PH3 on clean CoSi2(111) with a Si-Co-Si trilayer termination, coverage 0.91 per nm², intact by RPBE (remark: not checked against measurements) => ΔE_ads (negative means binding) -0.96 eV
amorphous Ga-Zn oxide (Ga:Zn = 1:1), O atom (neighbours Ga at 1.78 Å (which has 4 O), Ga at 1.82 Å (3 O); 3.84 Å from the defect) at an O vacancy holding one H (charge -1; as H on metal; the missing O was bonded to 2 Ga and 2 Zn; nearest metals Zn at 1.9 Å, Ga at 2.1 Å, Ga at 2.1 Å, Zn at 2.2 Å and Zn at 3.2 Å) by LAK ΔSCF on r2SCAN geometries (remark: not checked against measurements; a learned potential made the glass; metals trap two of the electrons, and in HSE06 such forms are almost never as stable as charge +1; without the cell's charged background, about 0.2 eV higher per unit of positive charge) => O 1s core-level shift (CLS) from the mean O binding energy in the pristine film -1.24 eV
Ag_1 on Ni(111) by RPBE => shortest distance to an Ni atom at the most stable adsorption site 2.63 Å, perpendicular height over the clean surface's highest atom, in the most favorable site 2.17 Å, Bader charge in the ground-state adsorption site 0.05 e, abs(μ_spin) on the adatom (Hirshfeld, lowest site) 0.00 μB, ΔE(hcp − fcc) 0.011 eV
SiO2 on Si0.75Ge0.25(001) pseudomorphic to Si, Si dangling bond (backed by two Si and one Ge, a centre of the Pb family) near the interface, 0.9 Å into the Si0.75Ge0.25 from interface 1, total charge +1, reaction: Si-H → bare Si + H in a nearby bond by HISS + transition-state theory with a kT/h prefactor (remark: one path at one site in one model; more than one step, with one saddle converged; the products have a lower arrangement; the same calculation in HSE06 missed its lab check) => log10(k_reverse [s⁻¹]) at 125 °C, incl. ZPE 3.6, log10(k_reverse [s⁻¹]) at 400 °C, incl. ZPE 7.7